We ran r2SCAN+rVV10 on C3H4EuN4O3 [P2_1/c] and found that its Bader partial charge averaged over Eu sites is 1.69 e, its Bader partial charge averaged over C sites is 2.01 e, its Bader partial charge averaged over O sites is -1.31 e, its Bader partial charge averaged over N sites is -1.42 e and its Bader partial charge averaged over H sites is 0.48 e.

When YScCr2O8 [F222] is calculated with r2SCAN+U, the Bader partial charge averaged over Y sites is 2.30 e, the Bader partial charge averaged over Sc sites is 2.18 e, the Bader partial charge averaged over Cr sites is 2.11 e and the Bader partial charge averaged over O sites is -1.09 e.

We ran DFT (r2SCAN) on AgZn3Ga4 [C2/m] and found that its Bader partial charge averaged over Ag sites is -0.32 e, its Bader partial charge averaged over Zn sites is 0.12 e and its Bader partial charge averaged over Ga sites is -0.01 e.

When ZnNb4Te8 [F-43m] is calculated with r2SCAN+rVV10, the Bader partial charge averaged over Zn sites is 0.54 e, the Bader partial charge averaged over Nb sites is 1.21 e and the Bader partial charge averaged over Te sites is -0.67 e.

We ran DFT (r2SCAN) on ZrTa2Ru [Immm] and found that its Bader partial charge averaged over Zr sites is 1.35 e, its Bader partial charge averaged over Ta sites is 0.12 e and its Bader partial charge averaged over Ru sites is -1.59 e.

We ran r2SCAN+rVV10 on Fr2MnSe2 [Ibam] and found that its Bader partial charge averaged over Fr sites is 0.77 e, its Bader partial charge averaged over Mn sites is 1.04 e and its Bader partial charge averaged over Se sites is -1.29 e.

We ran DFT (r2SCAN) on BaLaAg10 [Pmmm] and found that its Bader partial charge averaged over Ba sites is 1.29 e, its Bader partial charge averaged over La sites is 1.59 e and its Bader partial charge averaged over Ag sites is -0.29 e.

When ordered Ba0.5Sr1.5NH [Cm] is calculated with DFT (r2SCAN), the Bader partial charge averaged over Ba sites is 1.25 e, the Bader partial charge averaged over Sr sites is 1.41 e, the Bader partial charge averaged over N sites is -1.94 e and the Bader partial charge averaged over H sites is -0.80 e.

We ran DFT (r2SCAN) on MnBe2 [P6_3/mmc] and found that its Bader partial charge averaged over Mn sites is -0.11 e.

When MnCo5Ga6 [Immm] is calculated with DFT (r2SCAN), the Bader partial charge averaged over Mn sites is 0.42 e, the Bader partial charge averaged over Co sites is -0.34 e and the Bader partial charge averaged over Ga sites is 0.22 e.

We ran r2SCAN+rVV10 on Ba2NiAs2 [C2/m] and found that its Bader partial charge averaged over Ba sites is 1.25 e, its Bader partial charge averaged over Ni sites is -0.22 e and its Bader partial charge averaged over As sites is -1.14 e.

We ran DFT (r2SCAN) on AgHfTeO6 [C2/c] and found that its Bader partial charge averaged over Ag sites is 1.13 e, its Bader partial charge averaged over Hf sites is 2.72 e, its Bader partial charge averaged over Te sites is 3.42 e and its Bader partial charge averaged over O sites is -1.21 e.

When Fr2ZnFe(CN)6 [Fm-3m] is calculated with DFT (r2SCAN), the Bader partial charge averaged over Fr sites is 0.92 e, the Bader partial charge averaged over Zn sites is 1.44 e, the Bader partial charge averaged over Fe sites is 1.04 e, the Bader partial charge averaged over C sites is 0.81 e and the Bader partial charge averaged over N sites is -1.53 e.

We ran DFT (r2SCAN) on VMo14Cr [P4/mmm] and found that its Bader partial charge averaged over V sites is 0.76 e, its Bader partial charge averaged over Mo sites is -0.07 e and its Bader partial charge averaged over Cr sites is 0.23 e.

We ran DFT (r2SCAN) on ScAuGa [P-62m] and found that its Bader partial charge averaged over Sc sites is 1.64 e, its Bader partial charge averaged over Au sites is -1.67 e and its Bader partial charge averaged over Ga sites is 0.03 e.

When C16H28O2S2Si4 [P-1] is calculated with r2SCAN+rVV10, the Bader partial charge averaged over H sites is 0.03 e, the Bader partial charge averaged over Si sites is 3.06 e, the Bader partial charge averaged over C sites is -0.64 e, the Bader partial charge averaged over O sites is -1.69 e and the Bader partial charge averaged over S sites is 0.22 e.

We ran DFT (r2SCAN) on NiGa [C2/m] and found that its Bader partial charge averaged over Ni sites is -0.35 e and its Bader partial charge averaged over Ga sites is 0.35 e.

When Ca2CuAg3 [Fmmm] is calculated with DFT (r2SCAN), the Bader partial charge averaged over Ca sites is 1.40 e, the Bader partial charge averaged over Cu sites is -0.51 e and the Bader partial charge averaged over Ag sites is -0.76 e.

When Co4Al5Si [C2/m] is calculated with DFT (r2SCAN), the Bader partial charge averaged over Co sites is -2.32 e, the Bader partial charge averaged over Al sites is 1.85 e and the Bader partial charge averaged over Si sites is 0.01 e.

We ran r2SCAN+U+rVV10 on TlFe2SnCl8 [P1] and found that its Bader partial charge averaged over Tl sites is 0.81 e, its Bader partial charge averaged over Fe sites is 1.47 e, its Bader partial charge averaged over Sn sites is 1.34 e and its Bader partial charge averaged over Cl sites is -0.63 e.

We ran DFT (r2SCAN) on Pt3Si2 [Cmcm] and found that its Bader partial charge averaged over Pt sites is -0.79 e and its Bader partial charge averaged over Si sites is 1.18 e.

We ran DFT (r2SCAN) on ZrFe10Si2 [Immm] and found that its Bader partial charge averaged over Zr sites is 1.63 e, its Bader partial charge averaged over Fe sites is -0.06 e and its Bader partial charge averaged over Si sites is -0.53 e.

We ran DFT (r2SCAN) on CaTa2Al4 [I4/mmm] and found that its Bader partial charge averaged over Ca sites is 1.30 e, its Bader partial charge averaged over Ta sites is -0.22 e and its Bader partial charge averaged over Al sites is -0.22 e.

When Ca3Pd2Au2Ge4 [Immm] is calculated with DFT (r2SCAN), the Bader partial charge averaged over Ca sites is 1.46 e, the Bader partial charge averaged over Pd sites is -0.62 e, the Bader partial charge averaged over Au sites is -1.12 e and the Bader partial charge averaged over Ge sites is -0.22 e.

We ran DFT (r2SCAN) on Y3Pt2AgIn3 [P-62m] and found that its Bader partial charge averaged over Y sites is 1.73 e, its Bader partial charge averaged over Pt sites is -1.88 e, its Bader partial charge averaged over Ag sites is -0.91 e and its Bader partial charge averaged over In sites is -0.17 e.

When MgAu6Al5 [Cmmm] is calculated with DFT (r2SCAN), the Bader partial charge averaged over Mg sites is 1.65 e, the Bader partial charge averaged over Au sites is -1.77 e and the Bader partial charge averaged over Al sites is 1.79 e.

When Ge2Te3 [R-3m] is calculated with r2SCAN+rVV10, the Bader partial charge averaged over Ge sites is 0.41 e and the Bader partial charge averaged over Te sites is -0.27 e.

We ran DFT (r2SCAN) on NaCu3TiS4 [P-43m] and found that its Bader partial charge averaged over Na sites is 0.86 e, its Bader partial charge averaged over Cu sites is 0.49 e, its Bader partial charge averaged over Ti sites is 1.68 e and its Bader partial charge averaged over S sites is -1.00 e.

We ran DFT (r2SCAN) on Ba2Pd5Sn4 [Fmmm] and found that its Bader partial charge averaged over Ba sites is 1.33 e, its Bader partial charge averaged over Pd sites is -0.71 e and its Bader partial charge averaged over Sn sites is 0.22 e.

We ran DFT (r2SCAN) on Ba2Mg12In5 [R-3m] and found that its Bader partial charge averaged over Ba sites is 1.07 e, its Bader partial charge averaged over Mg sites is 0.78 e and its Bader partial charge averaged over In sites is -2.30 e.

We ran DFT (r2SCAN) on Na3NpV2Se6 [C2/m] and found that its Bader partial charge averaged over Na sites is 0.86 e, its Bader partial charge averaged over Np sites is 1.86 e, its Bader partial charge averaged over V sites is 1.37 e and its Bader partial charge averaged over Se sites is -1.19 e.

When TiPdCu [Pnma] is calculated with DFT (r2SCAN), the Bader partial charge averaged over Ti sites is 1.50 e, the Bader partial charge averaged over Pd sites is -1.03 e and the Bader partial charge averaged over Cu sites is -0.47 e.